Relaxed structures from a DFT study of Mo on Mg's site in MgZn7Se8 (F-43m)

They can include metastable forms and reference structures, such as a clean host or a free molecule. Learned potentials proposed many of the starting structures, and made any amorphous part.

A periodic cell (Mg3MoSe32Zn28, charge -1, net moment 1 μB), relaxed in DD-RSH-CAM:
64
Lattice="0 11.4043 0 -11.4043 0 0 0 0 11.4043" pbc="T T T"
Zn -8.551 2.844 0.002
Mo -0.107 11.294 0.111
Se -9.967 1.434 1.373
Se -4.261 1.444 1.411
Se -1.417 4.282 1.42
Se -9.955 7.138 1.413
Se -4.267 7.133 1.449
Se -7.118 9.98 1.421
Se -7.142 4.256 1.451
Se -1.559 9.842 1.563
Zn -8.568 0.046 2.804
Zn -11.356 2.832 2.807
Zn -5.688 2.853 2.843
Zn -8.548 5.707 2.843
Zn -2.839 5.702 2.842
Zn -5.698 8.559 2.843
Zn -2.871 0.012 2.874
Zn -11.39 8.529 2.873
Se -7.142 1.455 4.244
Se -9.946 4.256 4.246
Se -1.407 1.442 4.265
Se -4.263 4.277 4.272
Se -7.119 7.129 4.271
Se -1.447 7.13 4.274
Se -9.955 9.99 4.263
Se -4.268 9.952 4.272
Zn -11.393 0.001 5.696
Mg -5.707 0.007 5.709
Zn -8.545 2.854 5.692
Zn -2.834 2.851 5.695
Mg -11.391 5.692 5.71
Zn -5.691 5.702 5.698
Zn -8.545 8.558 5.691
Zn -2.839 8.56 5.704
Se -9.962 1.433 7.112
Se -4.243 1.454 7.143
Se -7.115 4.284 7.118
Se -1.442 4.254 7.147
Se -4.264 7.128 7.125
Se -9.944 7.157 7.143
Se -7.141 9.949 7.146
Se -1.416 9.983 7.123
Zn -5.688 2.855 8.548
Zn -8.544 5.71 8.546
Zn -2.804 0.047 8.569
Zn -11.397 2.842 8.56
Zn -2.834 5.705 8.551
Zn -11.353 8.595 8.569
Zn -5.686 8.558 8.55
Zn -8.55 11.398 8.558
Se -4.243 4.258 9.95
Se -7.142 7.158 9.948
Se -7.105 1.435 9.966
Se -1.369 1.432 9.97
Se -9.96 4.29 9.967
Se -1.406 7.136 9.959
Se -9.97 10.032 9.97
Se -4.259 9.991 9.96
Zn -5.692 0.002 11.4
Zn -2.803 2.834 11.357
Zn -11.392 5.705 11.399
Mg -5.706 5.695 11.396
Zn -2.865 8.53 11.391
Zn -8.57 8.598 11.357

A periodic cell (Mg3MoSe32Zn28, charge -1, net moment 5 μB), relaxed in DD-RSH-CAM with forces of up to 0.15 eV/Å left:
64
Lattice="0 11.4043 0 -11.4043 0 0 0 0 11.4043" pbc="T T T"
Zn -8.544 2.852 0.002
Mo -0.093 11.307 0.096
Se -4.259 1.437 1.415
Se -7.134 4.263 1.446
Se -1.413 4.279 1.417
Se -9.961 7.139 1.416
Se -4.272 7.126 1.448
Se -7.119 9.985 1.417
Se -9.896 1.502 1.468
Se -1.576 9.822 1.581
Zn -8.555 0.026 2.826
Zn -11.373 2.844 2.826
Zn -5.691 2.85 2.839
Zn -8.549 5.706 2.839
Zn -2.838 5.703 2.842
Zn -5.696 8.56 2.842
Zn -2.861 0.001 2.865
Zn -11.397 8.537 2.865
Se -1.41 1.436 4.264
Se -7.132 1.454 4.254
Se -9.945 4.266 4.255
Se -4.263 4.275 4.269
Se -7.122 7.133 4.269
Se -1.445 7.125 4.278
Se -9.961 9.987 4.263
Se -4.274 9.953 4.277
Zn -11.393 0.003 5.694
Mg -5.704 0.009 5.707
Zn -2.834 2.849 5.697
Zn -8.546 2.853 5.691
Mg -11.389 5.694 5.708
Zn -5.69 5.706 5.696
Zn -8.548 8.562 5.695
Zn -2.838 8.56 5.7
Se -9.964 1.433 7.119
Se -4.25 1.454 7.136
Se -7.117 4.281 7.121
Se -1.441 4.263 7.139
Se -9.944 7.148 7.136
Se -4.264 7.132 7.127
Se -7.134 9.955 7.139
Se -1.412 9.986 7.123
Zn -5.687 2.853 8.55
Zn -8.545 5.711 8.549
Zn -2.823 0.026 8.558
Zn -11.4 2.851 8.551
Zn -2.834 5.705 8.553
Zn -11.372 8.576 8.558
Zn -5.691 8.562 8.553
Zn -8.545 11.399 8.55
Se -1.465 1.502 9.9
Se -4.251 4.266 9.949
Se -7.132 7.148 9.948
Se -9.897 9.934 9.9
Se -7.114 1.433 9.968
Se -9.963 4.283 9.969
Se -1.41 7.138 9.966
Se -4.259 9.987 9.966
Zn -5.689 0.003 11.399
Zn -2.823 2.845 11.377
Zn -11.393 5.708 11.399
Mg -5.704 5.696 11.393
Zn -2.859 8.538 11.401
Zn -8.555 8.576 11.376

A periodic cell (Mg3MoSe32Zn28, charge -2), relaxed in DD-RSH-CAM with forces of up to 0.13 eV/Å left:
64
Lattice="0 11.4043 0 -11.4043 0 0 0 0 11.4043" pbc="T T T"
Zn -8.624 2.777 0.04
Mg -5.718 5.682 0.002
Mo -0.323 11.079 0.335
Se -10.091 1.309 1.332
Se -4.282 1.49 1.391
Se -7.173 4.228 1.444
Se -1.409 4.292 1.421
Se -9.911 7.119 1.39
Se -4.246 7.155 1.394
Se -7.109 9.992 1.42
Se -1.696 9.704 1.711
Zn -8.578 0.07 2.777
Zn -2.814 0.149 2.825
Zn -11.331 2.822 2.776
Zn -5.688 2.881 2.843
Zn -8.519 5.713 2.843
Zn -2.815 5.756 2.827
Zn -11.25 8.587 2.825
Zn -5.645 8.586 2.827
Se -7.133 1.465 4.243
Se -9.937 4.267 4.243
Se -1.381 1.491 4.294
Se -4.245 4.313 4.257
Se -7.088 7.156 4.257
Se -1.381 7.156 4.257
Se -9.91 10.021 4.294
Se -4.245 10.02 4.257
Zn -11.387 0.014 5.71
Mg -5.716 0.006 5.73
Zn -8.547 2.854 5.697
Zn -2.832 2.882 5.701
Mg -11.395 5.685 5.729
Zn -5.684 5.718 5.693
Zn -8.519 8.569 5.701
Zn -2.816 8.585 5.656
Se -9.96 1.441 7.135
Se -4.229 1.464 7.147
Se -7.108 4.293 7.119
Se -9.937 7.171 7.147
Se -4.246 7.155 7.098
Se -1.409 9.991 7.12
Se -1.432 4.23 7.183
Se -7.171 9.969 7.184
Zn -2.833 5.714 8.531
Zn -5.687 8.568 8.531
Zn -2.763 0.069 8.592
Zn -0.03 2.778 8.634
Zn -5.686 2.854 8.558
Zn -8.546 5.715 8.559
Zn -11.332 8.637 8.593
Zn -8.624 11.371 8.634
Se -4.23 4.266 9.948
Se -1.381 7.119 9.923
Se -7.133 7.17 9.948
Se -4.282 10.02 9.923
Se -7.125 1.441 9.971
Se -9.96 4.277 9.971
Se -1.32 1.31 10.103
Se -10.091 10.081 10.104
Zn -2.763 2.822 11.343
Zn -8.579 8.637 11.342
Zn -2.813 8.588 11.267
Zn -5.699 0.015 11.396
Zn -11.387 5.702 11.396

A periodic cell (Mg3MoSe32Zn28, charge -2, net moment 4 μB), relaxed in DD-RSH-CAM with forces of up to 0.17 eV/Å left:
64
Lattice="0 11.4043 0 -11.4043 0 0 0 0 11.4043" pbc="T T T"
Zn -8.545 2.855 0.002
Mg -5.712 5.689 0
Mo -0.121 11.281 0.122
Se -4.259 1.442 1.42
Se -9.916 1.485 1.448
Se -1.411 4.287 1.423
Se -9.959 7.142 1.42
Se -7.114 9.99 1.423
Se -7.141 4.259 1.46
Se -4.273 7.128 1.45
Se -1.584 9.816 1.6
Zn -8.558 0.028 2.826
Zn -11.373 2.843 2.826
Zn -5.684 2.859 2.846
Zn -8.541 5.717 2.846
Zn -2.838 5.709 2.849
Zn -5.692 8.563 2.849
Zn -2.862 0.021 2.875
Zn -11.38 8.538 2.875
Se -1.408 1.442 4.272
Se -7.132 1.458 4.256
Se -9.943 4.269 4.256
Se -4.264 4.282 4.276
Se -7.119 7.137 4.276
Se -1.44 7.127 4.286
Se -9.959 9.992 4.272
Se -4.274 9.961 4.286
Zn -11.39 0.011 5.698
Mg -5.713 0.009 5.723
Zn -8.54 2.861 5.698
Zn -2.835 2.86 5.696
Mg -11.392 5.688 5.723
Zn -5.686 5.715 5.699
Zn -8.541 8.566 5.696
Zn -2.837 8.564 5.704
Se -9.959 1.441 7.122
Se -4.245 1.458 7.143
Se -7.113 4.288 7.125
Se -4.264 7.137 7.131
Se -9.943 7.156 7.143
Se -1.411 9.99 7.126
Se -1.448 4.26 7.153
Se -7.141 9.953 7.153
Zn -8.543 0.009 8.555
Zn -2.815 0.028 8.569
Zn -11.392 2.858 8.555
Zn -5.687 2.86 8.553
Zn -8.54 5.714 8.553
Zn -2.834 5.717 8.554
Zn -11.373 8.586 8.569
Zn -5.684 8.567 8.554
Se -1.44 1.491 9.922
Se -9.911 9.962 9.923
Se -7.11 1.441 9.972
Se -9.96 4.291 9.972
Se -4.245 4.27 9.954
Se -1.408 7.142 9.971
Se -7.131 7.156 9.954
Se -4.259 9.993 9.971
Zn -5.686 0.011 11.402
Zn -2.815 2.845 11.385
Zn -11.39 5.715 11.402
Zn -2.86 8.541 11.393
Zn -8.556 8.586 11.385

A periodic cell (Mg3MoSe32Zn28, net moment 2 μB), relaxed in DD-RSH-CAM with forces of up to 0.17 eV/Å left:
64
Lattice="0 11.4043 0 -11.4043 0 0 0 0 11.4043" pbc="T T T"
Mo -0.072 11.275 0.091
Se -4.267 1.433 1.414
Se -9.969 1.45 1.381
Se -7.151 4.252 1.441
Se -1.421 4.283 1.421
Se -9.97 7.139 1.41
Se -7.126 9.983 1.418
Se -4.282 7.124 1.461
Se -1.575 9.85 1.574
Zn -8.562 0.022 2.823
Zn -0.002 2.84 2.833
Zn -5.695 2.854 2.839
Zn -8.552 5.704 2.836
Zn -2.91 0.012 2.906
Zn -2.85 5.695 2.852
Zn -11.385 8.51 2.89
Zn -5.718 8.548 2.853
Se -7.146 1.45 4.236
Se -9.955 4.25 4.231
Se -1.423 1.428 4.27
Se -4.272 4.271 4.275
Se -7.135 7.124 4.275
Se -1.451 7.127 4.272
Se -4.288 9.937 4.282
Se -9.968 9.989 4.262
Mg -5.705 0.014 5.711
Zn -8.541 2.862 5.676
Zn -2.842 2.854 5.702
Mg -11.385 5.693 5.708
Zn -5.699 5.702 5.695
Zn -2.851 8.547 5.704
Zn -8.55 8.562 5.697
Zn -11.401 11.401 5.694
Se -9.964 1.439 7.094
Se -7.123 4.282 7.118
Se -4.27 7.123 7.127
Se -7.143 9.954 7.143
Se -1.423 9.978 7.118
Se -4.235 1.452 7.158
Se -1.438 4.25 7.152
Se -9.955 7.169 7.152
Zn -8.529 0.033 8.52
Zn -11.366 2.862 8.537
Zn -5.692 2.861 8.542
Zn -8.541 5.724 8.539
Zn -5.69 8.559 8.544
Zn -2.816 0.018 8.565
Zn -2.841 5.701 8.55
Zn 0 8.569 8.559
Se -7.144 7.165 9.949
Se -9.939 10.018 9.926
Se -7.108 1.435 9.967
Se -1.358 1.433 9.97
Se -4.233 4.243 9.951
Se -9.964 4.304 9.962
Se -1.422 7.136 9.975
Se -4.263 9.986 9.967
Zn -2.816 2.835 11.387
Zn -8.545 2.865 11.374
Zn -11.4 5.706 11.4
Mg -5.705 5.69 11.387
Zn -2.898 8.509 11.398
Zn -8.558 8.576 11.381
Zn -5.697 11.403 11.399

A periodic cell (Mg3MoSe32Zn28, net moment 4 μB), relaxed in DD-RSH-CAM with forces of up to 0.13 eV/Å left:
64
Lattice="0 11.4043 0 -11.4043 0 0 0 0 11.4043" pbc="T T T"
Zn -2.817 2.834 0.005
Zn -2.879 8.512 0
Mo -0.057 11.324 0.055
Se -4.261 1.422 1.42
Se -7.145 4.257 1.44
Se -1.42 4.289 1.423
Se -9.973 7.144 1.412
Se -7.145 9.994 1.407
Se -9.963 1.52 1.456
Se -4.287 7.129 1.455
Se -1.549 9.853 1.553
Zn -8.568 0.028 2.83
Zn -5.694 2.855 2.835
Zn -8.55 5.708 2.834
Zn -2.86 5.698 2.848
Zn -5.725 8.558 2.842
Zn -2.881 0.002 2.894
Zn -0.008 2.874 2.868
Zn -11.396 8.51 2.893
Se -7.143 1.454 4.237
Se -1.424 1.431 4.275
Se -9.945 4.272 4.252
Se -4.272 4.269 4.277
Se -7.131 7.128 4.271
Se -1.461 7.124 4.275
Se -4.287 9.944 4.271
Se -9.973 9.988 4.26
Zn -11.4 0 5.693
Mg -5.702 0.018 5.712
Zn -8.539 2.863 5.681
Zn -2.844 2.851 5.705
Mg -11.399 5.688 5.711
Zn -5.698 5.704 5.695
Zn -8.549 8.564 5.693
Zn -2.859 8.551 5.702
Se -9.958 1.433 7.101
Se -7.114 4.277 7.124
Se -9.944 7.146 7.128
Se -4.271 7.122 7.132
Se -7.14 9.958 7.142
Se -1.421 9.977 7.111
Se -4.231 1.448 7.167
Se -1.442 4.243 7.16
Zn -8.538 0.015 8.531
Zn -11.351 2.867 8.532
Zn -8.54 5.717 8.539
Zn -0.009 8.531 8.522
Zn -5.691 8.564 8.547
Zn -5.694 2.851 8.553
Zn -2.842 5.698 8.554
Zn -2.822 11.395 8.562
Se -1.377 1.449 9.942
Se -7.141 7.162 9.947
Se -9.957 9.946 9.868
Se -7.125 1.429 9.974
Se -4.227 4.232 9.956
Se -9.959 4.297 9.97
Se -1.423 7.13 9.972
Se -4.26 9.981 9.979
Zn -5.698 0.001 11.399
Zn -8.548 2.861 11.391
Zn -11.4 5.708 11.4
Mg -5.702 5.686 11.385
Zn -8.566 8.572 11.372

A periodic cell (Mg3MoSe32Zn28, charge -1, net moment 3 μB), relaxed in DD-RSH-CAM with forces of up to 0.10 eV/Å left:
64
Lattice="0 11.4043 0 -11.4043 0 0 0 0 11.4043" pbc="T T T"
Zn -5.696 0.003 0.003
Zn -8.575 2.86 0.013
Zn -8.632 8.647 0.021
Mo -11.278 10.999 0.088
Se -9.984 1.486 1.419
Se -4.287 1.461 1.421
Se -7.148 4.266 1.447
Se -1.435 4.291 1.422
Se -9.98 7.121 1.416
Se -4.279 7.128 1.445
Se -7.116 9.998 1.428
Se -1.651 9.925 1.552
Zn -8.625 0.011 2.779
Zn -11.395 2.862 2.828
Zn -8.557 5.705 2.844
Zn -11.378 8.646 2.769
Zn -5.703 8.56 2.84
Zn -2.919 0.056 2.909
Zn -5.716 2.863 2.855
Zn -2.848 5.723 2.858
Se -7.164 1.441 4.236
Se -1.418 7.181 4.224
Se -1.421 1.452 4.282
Se -9.95 4.258 4.25
Se -4.27 4.281 4.282
Se -7.127 7.131 4.269
Se -4.281 9.948 4.28
Se -9.973 10 4.287
Zn -11.402 0.006 5.707
Mg -5.687 0.032 5.701
Zn -8.544 2.859 5.69
Zn -2.845 2.859 5.717
Zn -5.702 5.706 5.7
Mg -0.022 5.685 5.681
Zn -2.846 8.545 5.688
Zn -8.559 8.56 5.698
Se -9.981 1.459 7.114
Se -7.119 4.281 7.132
Se -9.953 7.119 7.111
Se -4.271 7.125 7.129
Se -7.11 9.95 7.109
Se -1.444 9.991 7.114
Se -4.223 1.449 7.18
Se -1.438 4.24 7.177
Zn -8.484 0.058 8.474
Zn -0.018 8.537 8.5
Zn -2.789 0.022 8.617
Zn -0.019 2.806 8.614
Zn -5.691 2.856 8.558
Zn -8.546 5.721 8.559
Zn -2.847 5.699 8.556
Zn -5.715 8.547 8.557
Se -9.833 9.902 9.716
Se -7.121 1.446 9.982
Se -4.22 4.23 9.961
Se -9.978 4.287 9.968
Se -1.426 7.139 9.974
Se -7.168 7.175 9.983
Se -4.286 9.989 9.96
Se -1.322 1.329 10.076
Zn -2.785 2.801 11.387
Mg -5.705 5.686 11.38
Zn 0.001 5.704 11.402
Zn -2.886 8.551 11.393

A periodic cell (Mg3MoSe32Zn28, charge -1, net moment 5 μB), relaxed in DD-RSH-CAM with forces of up to 0.14 eV/Å left:
64
Lattice="0 11.4043 0 -11.4043 0 0 0 0 11.4043" pbc="T T T"
Zn -8.569 2.853 0.01
Mo -11.286 11.075 0.099
Se -4.287 1.452 1.422
Se -7.155 4.272 1.445
Se -1.431 4.285 1.42
Se -4.284 7.129 1.446
Se -9.985 7.151 1.41
Se -7.137 9.995 1.42
Se -9.942 1.489 1.455
Se -1.622 9.887 1.57
Zn -8.575 0.042 2.828
Zn -11.394 2.85 2.83
Zn -5.713 2.872 2.848
Zn -8.565 5.72 2.835
Zn -2.85 5.715 2.849
Zn -5.715 8.559 2.836
Zn -0.015 8.595 2.82
Zn -2.906 0.036 2.896
Se -9.952 4.265 4.241
Se -1.429 1.448 4.278
Se -7.142 1.466 4.258
Se -4.27 4.283 4.28
Se -7.131 7.13 4.267
Se -1.444 7.143 4.259
Se -4.289 9.947 4.274
Se -9.977 9.996 4.264
Mg -5.687 0.029 5.702
Zn -0.003 0.007 5.699
Zn -8.554 2.868 5.692
Zn -2.845 2.864 5.721
Zn -5.7 5.709 5.703
Mg -0.013 5.679 5.692
Zn -8.563 8.559 5.689
Zn -2.849 8.552 5.691
Se -9.979 1.45 7.113
Se -7.12 4.282 7.129
Se -9.952 7.122 7.111
Se -4.267 7.128 7.131
Se -7.117 9.95 7.104
Se -1.436 9.988 7.116
Se -4.236 1.453 7.165
Se -1.439 4.249 7.171
Zn -8.5 0.037 8.49
Zn 0 8.546 8.516
Zn -2.805 0.031 8.599
Zn -0.027 2.808 8.602
Zn -5.685 2.86 8.558
Zn -8.554 5.713 8.555
Zn -2.84 5.704 8.562
Zn -5.711 8.553 8.552
Se -9.821 9.879 9.764
Se -7.122 1.446 9.973
Se -1.389 1.392 10.009
Se -4.225 4.242 9.96
Se -9.98 4.282 9.97
Se -7.135 7.138 9.955
Se -1.421 7.149 9.976
Se -4.283 9.988 9.964
Zn -5.702 0.006 11.401
Zn -2.797 2.805 11.378
Mg -5.696 5.68 11.387
Zn -0.003 5.707 11.398
Zn -8.58 8.593 11.384
Zn -2.878 8.553 11.403

A periodic cell (Mg3MoSe32Zn28, charge +1, net moment 1 μB), relaxed in DD-RSH-CAM:
64
Lattice="0 11.4043 0 -11.4043 0 0 0 0 11.4043" pbc="T T T"
Mo -11.396 0.018 0
Zn -2.874 2.861 0.031
Zn -0.002 5.694 -0.001
Zn -8.541 8.527 0.027
Se -9.96 1.423 1.417
Se -4.284 1.418 1.423
Se -7.152 4.249 1.444
Se -1.424 4.274 1.42
Se -9.98 7.117 1.42
Se -4.24 7.157 1.448
Se -7.124 9.969 1.421
Se -1.423 9.986 1.405
Zn -2.866 0.025 2.861
Zn -5.705 2.85 2.852
Zn -0.042 2.86 2.87
Zn -8.552 5.693 2.85
Zn -2.852 5.7 2.852
Zn -11.367 8.532 2.86
Zn -5.701 8.541 2.854
Zn -8.534 11.363 2.869
Se -7.159 1.444 4.243
Se -9.959 4.237 4.237
Se -1.443 7.161 4.237
Se -4.239 9.947 4.237
Se -1.424 1.415 4.28
Se -4.27 4.271 4.272
Se -7.129 7.123 4.273
Se -9.98 9.972 4.279
Zn -8.555 2.846 5.7
Zn -2.85 2.849 5.705
Mg -11.402 5.704 5.696
Zn -5.702 5.694 5.7
Zn -8.549 8.544 5.704
Zn -2.853 8.543 5.697
Mg -5.694 11.395 5.692
Zn -0.001 11.392 5.702
Se -9.979 1.416 7.12
Se -7.131 4.27 7.126
Se -4.271 7.122 7.123
Se -1.423 9.972 7.122
Se -4.244 1.445 7.156
Se -1.441 4.243 7.156
Se -9.957 7.159 7.161
Se -7.151 9.95 7.15
Zn -8.531 0.02 8.528
Zn -5.703 2.849 8.549
Zn -11.368 2.863 8.53
Zn -8.552 5.697 8.55
Zn -2.853 5.692 8.548
Zn -5.703 8.54 8.545
Zn -0.037 8.529 8.541
Zn -2.872 11.363 8.533
Se -7.121 1.418 9.973
Se -1.433 1.415 9.977
Se -4.244 4.242 9.953
Se -9.979 4.276 9.977
Se -1.423 7.115 9.978
Se -7.159 7.153 9.952
Se -9.976 9.991 9.986
Se -4.282 9.97 9.977
Zn -8.524 2.871 11.368
Mg -5.695 5.706 11.401
Zn -2.864 8.53 11.37
Zn -5.704 11.393 11.403

A periodic cell (Mg3MoSe32Zn28, charge +1, net moment 3 μB), relaxed in DD-RSH-CAM with forces of up to 0.20 eV/Å left:
64
Lattice="0 11.4043 0 -11.4043 0 0 0 0 11.4043" pbc="T T T"
Zn -2.856 2.846 0.026
Zn -0.001 5.693 -0.001
Zn -8.548 8.547 0.022
Zn -5.703 11.395 -0.001
Mo -0.037 11.346 0.073
Se -9.938 1.454 1.345
Se -4.278 1.417 1.42
Se -7.145 4.256 1.446
Se -1.423 4.27 1.421
Se -9.984 7.128 1.417
Se -7.124 9.974 1.422
Se -4.269 7.127 1.456
Se -1.544 9.874 1.498
Zn -0.019 2.846 2.845
Zn -5.701 2.853 2.849
Zn -8.55 5.699 2.846
Zn -8.546 11.379 2.846
Zn -2.901 0.019 2.89
Zn -2.855 5.691 2.856
Zn -11.386 8.51 2.882
Zn -5.707 8.539 2.857
Se -7.162 1.445 4.231
Se -9.956 4.237 4.229
Se -1.417 1.413 4.263
Se -4.273 4.265 4.277
Se -7.133 7.121 4.277
Se -1.453 7.135 4.26
Se -4.266 9.942 4.265
Se -9.984 9.981 4.261
Mg -5.702 0.005 5.703
Zn -2.842 2.848 5.697
Zn -8.549 2.852 5.691
Mg -11.394 5.696 5.704
Zn -5.702 5.694 5.7
Zn -2.855 8.541 5.704
Zn -8.552 8.553 5.695
Zn -0.001 11.395 5.699
Se -9.972 1.425 7.106
Se -7.128 4.271 7.124
Se -4.275 7.119 7.128
Se -7.155 9.954 7.147
Se -1.422 9.976 7.126
Se -4.223 1.442 7.161
Se -1.439 4.239 7.154
Se -9.957 7.174 7.162
Zn -8.511 0.049 8.515
Zn -11.354 2.871 8.525
Zn -5.689 2.853 8.539
Zn -8.549 5.707 8.54
Zn -2.844 5.695 8.543
Zn -5.703 8.548 8.54
Zn -0.024 8.552 8.556
Zn -2.852 11.37 8.554
Se -7.165 7.168 9.95
Se -7.099 1.429 9.966
Se -1.359 1.417 9.983
Se -4.227 4.234 9.95
Se -9.97 4.292 9.968
Se -1.421 7.123 9.979
Se -9.961 10.048 9.968
Se -4.28 9.974 9.976
Zn -8.495 2.898 11.341
Mg -5.702 5.697 11.388
Zn -2.91 8.491 11.367

A periodic cell (Mg3MoSe32Zn28, net moment 4 μB), relaxed in HSE06 with forces of up to 0.15 eV/Å left:
64
Lattice="0 11.4043 0 -11.4043 0 0 0 0 11.4043" pbc="T T T"
Mo -0.017 0.037 0.017
Zn -8.575 8.589 0.004
Zn -2.862 8.556 0.007
Se -4.27 1.421 1.417
Se -1.406 4.241 1.405
Se -7.148 4.257 1.448
Se -9.986 7.145 1.417
Se -7.112 9.972 1.428
Se -9.857 1.422 1.49
Se -4.242 7.136 1.453
Se -1.506 9.934 1.505
Zn -11.379 2.821 2.842
Zn -5.694 2.856 2.839
Zn -8.553 5.71 2.836
Zn -2.837 5.675 2.836
Zn -5.697 8.531 2.847
Zn -2.883 0 2.883
Zn -0.008 8.556 2.861
Zn -8.504 11.371 2.901
Se -9.943 4.251 4.232
Se -1.454 7.136 4.241
Se -1.419 1.421 4.27
Se -7.129 1.467 4.258
Se -4.271 4.277 4.27
Se -7.132 7.125 4.275
Se -4.261 9.93 4.26
Se -9.974 9.97 4.282
Zn -8.546 2.86 5.693
Zn -2.84 2.856 5.694
Mg -11.39 5.708 5.704
Zn -5.701 5.7 5.7
Zn -8.555 8.545 5.709
Zn -2.849 8.531 5.695
Zn -11.403 11.401 5.7
Mg -5.705 11.395 5.704
Se -9.971 1.437 7.107
Se -4.259 1.467 7.129
Se -7.13 4.286 7.13
Se -1.449 4.256 7.148
Se -4.276 7.125 7.131
Se -1.43 9.971 7.11
Se -9.953 7.172 7.182
Se -7.157 9.943 7.156
Zn -8.524 0.041 8.523
Zn -11.402 2.844 8.537
Zn -5.694 2.859 8.545
Zn -2.902 11.37 8.503
Zn -8.565 5.694 8.564
Zn -2.837 5.71 8.552
Zn -5.71 8.545 8.555
Zn -0.005 8.588 8.573
Se -1.49 1.42 9.857
Se -4.233 4.25 9.942
Se -9.94 10.04 9.937
Se -7.109 1.436 9.971
Se -9.983 4.255 9.982
Se -1.418 7.145 9.985
Se -7.183 7.172 9.953
Se -4.283 9.97 9.974
Zn -8.538 2.844 11.402
Zn -2.842 2.82 11.378
Zn -11.403 5.699 11.402
Mg -5.704 5.708 11.388
Zn -5.701 11.401 11.402

A periodic cell (Mg3MoSe32Zn28, charge +1, net moment 3 μB), relaxed in HSE06 with forces of up to 0.13 eV/Å left:
64
Lattice="0 11.4043 0 -11.4043 0 0 0 0 11.4043" pbc="T T T"
Zn -2.86 2.843 0.032
Zn -8.558 8.541 0.032
Mo -11.359 0.041 0.171
Se -4.286 1.416 1.42
Se -9.834 1.566 1.399
Se -1.423 4.274 1.421
Se -9.985 7.115 1.42
Se -1.512 9.889 1.358
Se -7.126 9.978 1.421
Se -7.11 4.291 1.465
Se -4.26 7.141 1.467
Zn -0.003 8.532 2.833
Zn -2.869 11.398 2.833
Zn -5.696 2.852 2.858
Zn -0.005 2.881 2.863
Zn -8.549 5.705 2.858
Zn -2.857 5.688 2.857
Zn -5.713 8.543 2.857
Zn -8.519 11.395 2.863
Se -1.408 1.404 4.231
Se -1.457 7.162 4.233
Se -4.239 9.943 4.233
Se -9.997 9.993 4.231
Se -7.151 1.46 4.253
Se -9.94 4.249 4.253
Se -4.264 4.265 4.286
Se -7.137 7.137 4.286
Zn -8.557 2.844 5.715
Zn -2.833 2.827 5.685
Zn -5.708 5.694 5.697
Mg -0.003 5.711 5.714
Zn -2.861 8.54 5.695
Zn -8.574 8.568 5.685
Mg -5.689 11.397 5.714
Zn -0.005 11.397 5.692
Se -9.988 1.413 7.125
Se -7.127 4.274 7.128
Se -4.28 7.121 7.121
Se -1.424 9.976 7.118
Se -4.2 1.437 7.169
Se -1.436 4.203 7.162
Se -9.964 7.201 7.169
Se -7.198 9.965 7.162
Zn -5.686 2.838 8.526
Zn -8.563 5.715 8.526
Zn -2.854 5.668 8.519
Zn -5.733 8.547 8.519
Zn -8.567 0.025 8.568
Zn -11.376 2.834 8.569
Zn -0.054 8.55 8.567
Zn -2.851 11.347 8.566
Se -4.221 4.215 9.938
Se -7.186 7.179 9.938
Se -7.105 1.432 9.96
Se -1.385 1.37 10.03
Se -9.97 4.296 9.961
Se -1.439 7.094 9.96
Se -10.03 10.016 10.03
Se -4.307 9.962 9.96
Zn -8.434 2.967 11.324
Zn -2.935 8.466 11.328
Mg -5.683 5.717 11.366
Zn -0.005 5.692 11.399
Zn -5.709 11.396 11.399

A periodic cell (Mg3MoSe32Zn28, net moment 4 μB), relaxed in DD-RSH-CAM with forces of up to 0.19 eV/Å left:
64
Lattice="0 11.4043 0 -11.4043 0 0 0 0 11.4043" pbc="T T T"
Zn -2.913 2.907 0.032
Mg -5.704 5.698 0.003
Zn 0.001 5.7 -0.001
Zn -8.494 8.489 0.033
Se -4.287 1.427 1.433
Se -9.923 1.475 1.374
Se -1.431 4.29 1.431
Se -9.974 7.115 1.433
Se -7.109 9.969 1.432
Se -7.148 4.253 1.452
Se -4.27 7.13 1.469
Se -1.524 9.877 1.486
Zn -0.005 2.832 2.818
Zn -8.567 11.394 2.819
Zn -5.712 2.848 2.857
Zn -8.554 5.689 2.857
Zn -2.849 5.705 2.87
Zn -5.694 8.55 2.871
Zn -0.006 8.53 2.854
Zn -2.871 11.394 2.854
Se -7.176 1.443 4.236
Se -9.958 4.225 4.236
Se -1.42 1.417 4.257
Se -4.276 4.269 4.276
Se -7.132 7.124 4.276
Se -1.451 7.149 4.274
Se -4.252 9.949 4.275
Se -9.984 9.98 4.258
Mg -5.703 0.014 5.691
Zn -8.563 2.838 5.703
Zn -2.837 2.85 5.692
Mg -11.387 5.699 5.691
Zn -5.701 5.699 5.7
Zn -8.551 8.563 5.692
Zn -2.838 8.562 5.724
Zn 0.001 11.401 5.702
Se -9.981 1.42 7.141
Se -4.242 1.454 7.141
Se -7.132 4.27 7.114
Se -1.444 4.263 7.133
Se -4.272 7.129 7.122
Se -9.947 7.16 7.142
Se -7.139 9.957 7.134
Se -1.409 9.991 7.16
Zn -8.53 0.001 8.546
Zn -11.401 2.871 8.546
Zn -5.692 2.857 8.537
Zn -8.545 5.708 8.538
Zn -2.841 5.706 8.542
Zn -5.696 8.559 8.542
Zn -2.85 0.023 8.571
Zn -11.377 8.553 8.573
Se -4.268 4.28 9.935
Se -7.122 7.134 9.935
Se -7.104 1.431 9.96
Se -1.512 1.567 9.96
Se -9.97 4.295 9.961
Se -1.42 7.131 9.976
Se -9.835 9.893 9.965
Se -4.271 9.98 9.975
Zn -8.516 2.884 11.357
Zn -2.892 8.509 11.399
Zn -5.701 11.401 11.403
Mo -0.018 11.385 11.359
